Simulation summary

| Formula | Symmetry | Case | Theory | Remark | Result |
|---|---|---|---|---|---|
| SnZrNb2S8 (tin zirconium niobium sulfide) | P3m1 | - | r2SCAN+rVV10+SOC | - | DOS within ~0.4 eV of EF 0.342 states/eV per atom |
| Pd3Au4Cu | C2/m | neutral Au vacancy (next to 4 Au, 3 Cu and 5 Pd), 32-atom cell | PBEsol | doubtful: the average over energy may be far from the value at the Fermi level itself, and can even change the other way | DOS within ~0.4 eV of EF 0.652 states/eV per atom |
| Pd2Se3 (palladium selenide) | R-3c | - | PBEsol | - | DOS within ~0.4 eV of EF 0.498 states/eV per atom |
| Zn3In2Ge3N8 | Cmm2 | neutral In vacancy (site 1 of 2), 32-atom cell | PBEsol | doubtful: the cell, or its vacuum, may be too small for this result | DOS within ~0.4 eV of EF 0.160 states/eV per atom |
| CaRhGe2 (calcium rhodium germanide) | C2/m | neutral Rh vacancy, 32-atom cell | PBEsol | - | DOS within ~0.4 eV of EF 0.477 states/eV per atom |
| Ti7Bi | I4/mmm | Sc substituting for Ti (next to 4 Bi and 8 Ti), 1 in 28 | r²SCAN | - | DOS within ~0.4 eV of EF 1.183 states/eV per atom |
| SrNi4O8 (strontium nickel oxide) | R-3m | substitutional Ir impurity at the Ni site (site 1 of 2), 1 in 8 | BEEF-vdW | - | DOS within ~0.4 eV of EF 0.592 states/eV per atom; DOS spin polarization near EF 42.88 %; total magnetic moment per cell 2.96 μB; max. atomic spin moment ms 1.192 μB |
| UFeC2 (uranium iron carbide) | P4/nmm | - | HSE06 | - | DOS within ~0.4 eV of EF 0.442 states/eV per atom |
| HfZrTi3N5 | R3m | - | HSE06 | - | DOS within ~0.4 eV of EF 0.309 states/eV per atom |
| Ni3Cr3C2N2 | Cm | - | AM05 | - | DOS within ~0.4 eV of EF 0.779 states/eV per atom; max. atomic spin moment ms 0.042 μB |
| Co2C (cobalt carbide) | Pnnm | - | LAK | - | DOS within ~0.4 eV of EF 0.979 states/eV per atom |
| Nb-Mo-Cu compound Nb5Mo4Cu | P4/mmm | - | r²SCAN | - | DOS within ~0.4 eV of EF 0.764 states/eV per atom |
| γ-Ti3O5 | C2/c | substitutional Cr impurity at the Ti site (site 2 of 2), 1 in 12 | LDA | - | DOS within ~0.4 eV of EF 0.672 states/eV per atom; DOS spin polarization near EF -4.30 %; total magnetic moment per cell 1.713 μB; max. atomic spin moment ms 2.527 μB |
| FeSi-type AlPt | - | substitutional Sn impurity at the Pt site, 1 in 16 | r²SCAN | - | DOS within ~0.4 eV of EF 0.223 states/eV per atom |
| Al | P4_132 | substitutional Ge dopant (site 1 of 2), 1 in 40 | LDA | doubtful | DOS within ~0.4 eV of EF 0.388 states/eV per atom |
| Mg-La-Sn compound MgLaSn | P6_3/mmc | - | r2SCAN-L | - | DOS within ~0.4 eV of EF 0.347 states/eV per atom |
| Ti2WMoC3 (titanium tungsten molybdenum carbide) | P1 | substitutional Sc impurity at the Ti site (site 2 of 2), 1 in 8 | PBEsol | - | DOS within ~0.4 eV of EF 0.372 states/eV per atom |
| V-Cr compound V5Cr | Cmmm | substitutional Mn impurity at the vanadium site (site 2 of 3), 5% Mn | M11-L | - | DOS within ~0.4 eV of EF 1.254 states/eV per atom |
| MgZr2Ti | P4/mmm | neutral H interstitial, 36-atom cell | r2SCAN+D3(BJ) | - | DOS within ~0.4 eV of EF 0.804 states/eV per atom |
| La4GePTe2 | P2/m | - | LDA | - | DOS within ~0.4 eV of EF 0.321 states/eV per atom |
| Mg-Al compound Mg7Al | I4/mmm | neutral Mg vacancy (next to 12 Mg), 40-atom cell | TPSS | - | DOS within ~0.4 eV of EF 0.451 states/eV per atom |
| Ru3CoNiAl5 | P4mm | neutral N interstitial, 40-atom cell | PBEsol | - | DOS within ~0.4 eV of EF 0.489 states/eV per atom |
| V3Si (vanadium silicide) | Fm-3m | - | r2SCAN-L | - | DOS within ~0.4 eV of EF 1.045 states/eV per atom |
| Nb3CN2 | Immm | neutral C antisite on the N site, 30-atom cell | PBEsol | - | DOS within ~0.4 eV of EF 0.400 states/eV per atom |